We ran WC on SnAuAg3 [Cm, No. 8] (remark: doubtful: it includes the strain energy of another functional's geometry) and found that its energy of mixing from Ag4Sn and Au4Sn in the I4/m structure is -34.28 meV/atom.